Calculated properties

Calculations on the reaction CH₃C(O)OOH + GeH(SiH₃)₃ → CH₃COOH + Ge(OH)(SiH₃)₃ in aqueous solution (1 M undissociated species in pure water, implicit solvent only) with r²SCAN-D4/SMD//B3LYP-D4 (remark: checked against only a few measurements) yield a Gibbs energy of reaction at 25 °C of -330.9 kJ/mol. With r²SCAN-D4/SMD//B3LYP-D4, we obtain for the reaction H₂O + GeH₂F(GeH₃) → H₂ + GeHF(OH)(GeH₃) in aqueous solution (1 M undissociated species in pure water, implicit solvent only) (remark: checked against only a few measurements) a Gibbs energy of reaction at 25 °C of -24.6 kJ/mol. With r²SCAN-D4/SMD//B3LYP-D4, we obtain for the reaction H₂O₂ + GeH(OH)(SiH₃)₂ → H₂O + GeH(OH)(SiH₃)(OSiH₃) in aqueous solution (1 M undissociated species in pure water, implicit solvent only) (remark: checked against only a few measurements) a Gibbs energy of reaction at 25 °C of -437.4 kJ/mol. With LC-ωPBE-D3(BJ)/SMD//B3LYP-D4, we obtain for the reaction SiF₃(OSiH₃) + NH₃ → SiF₃(NH₂) + SiH₃(OH) in aqueous solution (1 M undissociated species in pure water, implicit solvent only) (remark: checked against only a few measurements) a Gibbs energy of reaction at 25 °C of 30.8 kJ/mol. With ωB97M-V/SMD//B3LYP-D4, we obtain for the aqueous-phase reaction with reactants H₃PO₄ + Ge(OH)₃(OGeF₂(OH)) and products P(O)(OH)₂(OGeF₂(OH)) + Ge(OH)₄ (1 M undissociated species in pure water, implicit solvent only) (remark: checked against only a few measurements) a Gibbs energy of reaction at 25 °C of 14.5 kJ/mol and an electronic energy of reaction of 15.8 kJ/mol. Calculations on the reaction H₂O₂ + Si(OH)(PH₂)(SiH₃)₂ → H₂O + Si(OH)(PH₂)(SiH₃)(OSiH₃) in aqueous solution (1 M undissociated species in pure water, implicit solvent only) with ωB97M-V/SMD//B3LYP-D4 (remark: checked against only a few measurements) yield a Gibbs energy of reaction at 25 °C of -525.3 kJ/mol and an electronic energy of reaction of -541.1 kJ/mol. With ωB97M-V/C-PCM//B3LYP-D4, we obtain for the aqueous reaction NH3 + Si(OH)2(GeH3)2 → Si(OH)2(NH2)(GeH3) + GeH4 (undissociated molecules at 1 mol/L in pure water, no explicit solvent) (remark: checked against only a few measurements) a Gibbs energy of reaction at 25 °C of -62.5 kJ/mol. With ωB97M-V/C-PCM//B3LYP-D4, we obtain for the aqueous reaction H3PO4 + InCl2(NH2)(H2O) → NH3 + P(O)(OH)2(OInCl2(H2O)) (undissociated molecules at 1 mol/L in pure water, no explicit solvent) (remark: checked against only a few measurements) a Gibbs energy of reaction at 25 °C of 6.8 kJ/mol. Calculations on the aqueous reaction H2SO4 + Si(OH)(NHSiH3)3 → SiH3(NH2) + Si(OH)(NHSiH3)2(OS(O)2(OH)) (undissociated molecules at 1 mol/L in pure water, no explicit solvent) with r²SCAN-D4/SMD//B3LYP-D4 (remark: checked against only a few measurements) yield a Gibbs energy of reaction at 25 °C of -56.5 kJ/mol. Calculations on the Zr(OH)₃(OSi(OH)₃) → Zr(OH)₃(OP(O)(OH)₂) step in water (H₃PO₄ consumed, Si(OH)₄ produced) (1 M undissociated species in pure water, implicit solvent only) with LC-ωPBE-D3(BJ)/SMD//B3LYP-D4 (remark: checked against only a few measurements) yield a Gibbs energy of reaction at 25 °C of -12.2 kJ/mol. With DLPNO-CCSD(T)/CBS//B3LYP-D4 plus ωB97M-V/SMD solvation, we obtain for the aqueous reaction Si(OH)(CH3)(OSiH3)2 + H2O → CH4 + Si(OH)2(OSiH3)2 (undissociated molecules at 1 mol/L in pure water, no explicit solvent) (remark: checked against only a few measurements) a Gibbs energy of reaction at 25 °C of -98.0 kJ/mol. Calculations on the Si(OH)₃(OAs(OH)₂) → Si(OH)₃(OP(O)(OH)₂) step in water (H₃PO₄ consumed, As(OH)₃ produced) (1 M undissociated species in pure water, implicit solvent only) with DLPNO-CCSD(T)/CBS//B3LYP-D4 plus ωB97M-V/SMD solvation (remark: checked against only a few measurements) yield a Gibbs energy of reaction at 25 °C of -1.6 kJ/mol. Calculations on the aqueous reaction HCl + GeH(OH)(GeH3)2 → H2O + GeHCl(GeH3)2 (undissociated molecules at 1 mol/L in pure water, no explicit solvent) with LC-ωPBE-D3(BJ)/SMD//B3LYP-D4 (remark: checked against only a few measurements) yield a Gibbs energy of reaction at 25 °C of -55.6 kJ/mol. With PBE0-D3(BJ)/SMD//B3LYP-D4, we obtain for the reaction H₂O₂ + SnH₃(GeH₃) → H₂O + SnH₃(OGeH₃) in aqueous solution (1 M undissociated species in pure water, implicit solvent only) (remark: checked against only a few measurements) a Gibbs energy of reaction at 25 °C of -314.0 kJ/mol. Calculations on the reaction HF + SiH(GeH₃)₂(SiH₃) → SiHF(GeH₃)₂ + SiH₄ in aqueous solution (1 M undissociated species in pure water, implicit solvent only) with ωB97M-V/C-PCM//B3LYP-D4 (remark: checked against only a few measurements) yield a Gibbs energy of reaction at 25 °C of -96.4 kJ/mol. Calculations on the reaction CH₃C(O)OOH + Si(CH₃)(OSiH₃)₃ → CH₃COOH + Si(OCH₃)(OSiH₃)₃ in aqueous solution (1 M undissociated species in pure water, implicit solvent only) with PBE0-D3(BJ)/SMD//B3LYP-D4 (remark: checked against only a few measurements) yield a Gibbs energy of reaction at 25 °C of -316.7 kJ/mol. With LC-ωPBE-D3(BJ)/SMD//B3LYP-D4, we obtain for the reaction Cl₂ + Ga(OH)₂(AsH₂)(H₂O) → AsH₂Cl + GaCl(OH)₂(H₂O) in aqueous solution (1 M undissociated species in pure water, implicit solvent only) (remark: checked against only a few measurements) a Gibbs energy of reaction at 25 °C of -280.0 kJ/mol. With ωB97M-V/C-PCM//B3LYP-D4, we obtain for the reaction CH₃C(O)OOH + SnH₃(SiH₃) → CH₃COOH + SnH₃(OSiH₃) in aqueous solution (1 M undissociated species in pure water, implicit solvent only) (remark: checked against only a few measurements) a Gibbs energy of reaction at 25 °C of -415.5 kJ/mol. With ωB97M-V/SMD//B3LYP-D4, we obtain for the reaction H₂O + GeH(GeH₃)(SiH₃)₂ → GeH(OH)(GeH₃)(SiH₃) + SiH₄ in aqueous solution (1 M undissociated species in pure water, implicit solvent only) (remark: checked against only a few measurements) a Gibbs energy of reaction at 25 °C of 3.4 kJ/mol and an electronic energy of reaction of 22.1 kJ/mol. With LC-ωPBE-D3(BJ)/SMD//B3LYP-D4, we obtain for the aqueous reaction HCl + Si(OH)3(N(SiH3)2) → SiCl(OH)3 + SiH3(NHSiH3) (undissociated molecules at 1 mol/L in pure water, no explicit solvent) (remark: checked against only a few measurements) a Gibbs energy of reaction at 25 °C of -26.2 kJ/mol. Calculations on the reaction HCl + GaCl₂(PH₂)(H₂O) → PH₃ + GaCl₃(H₂O) in aqueous solution (1 M undissociated species in pure water, implicit solvent only) with r²SCAN-D4/SMD//B3LYP-D4 (remark: checked against only a few measurements) yield a Gibbs energy of reaction at 25 °C of -67.6 kJ/mol. Calculations on the reaction HBr + In(OH)₂(AsH₂)(H₂O) → AsH₃ + InBr(OH)₂(H₂O) in aqueous solution (1 M undissociated species in pure water, implicit solvent only) with ωB97M-V/SMD//B3LYP-D4 (remark: checked against only a few measurements) yield a Gibbs energy of reaction at 25 °C of -63.1 kJ/mol and an electronic energy of reaction of -60.9 kJ/mol. Calculations on the aqueous reaction H2O + Si(OH)3(CH2OH) → CH3OH + Si(OH)4 (undissociated molecules at 1 mol/L in pure water, no explicit solvent) with DLPNO-CCSD(T)/CBS//B3LYP-D4 plus ωB97M-V/SMD solvation (remark: checked against only a few measurements) yield a Gibbs energy of reaction at 25 °C of -119.9 kJ/mol. Calculations on the aqueous reaction HF + SiH2(OSiH3)2 → SiH2F(OSiH3) + SiH3(OH) (undissociated molecules at 1 mol/L in pure water, no explicit solvent) with LC-ωPBE-D3(BJ)/SMD//B3LYP-D4 (remark: checked against only a few measurements; the continuum hydrates HF too weakly) yield a Gibbs energy of reaction at 25 °C of -23.3 kJ/mol.